[GGA-PBE] CuAlCr4S8 [#216], +2% uniaxial strain along [111] (remark: doubtful: the gap is so narrow that the bands may be crossed or inverted): calculated Eg = 0.11 eV
[PET-OMat-S (machine-learned potential)] Ge3C [#115] (remark: without LO-TO splitting): maximum zone-center phonon frequency (no LO-TO splitting) = 529 1/cm
[LDA] MoReSe4, nanosheet, on the lattice of MoReS4: E_vac − EF = 4.42 eV
[PET-OMAD-S (machine-learned potential)] beta-Mg3As2: formation energy per atom = -0.61 eV atom⁻¹ [measured: Mg3As2 (cubic, Ia-3): formation enthalpy = -421 kJ/mol]
[HSE] ordered Ta0.25Nb0.75N [#5]: calculated minimum direct band gap = 1.167 eV
[MACE-MPA-0 (machine-learned potential)] SrPbSi2O6 [#123]: frequency of the lowest Γ-point optical mode (negative values denote imaginary frequencies) = 87.26 1/cm
[PET-OMAD-S (machine-learned potential)] Cs2Ge2Cl5Br [#65]: formation energy per atom = -1.37 eV atom⁻¹
[LAK] Ba2TiZrO6 [#123], +1% uniaxial strain along [100]: electron effective mass = 0.70 mₑ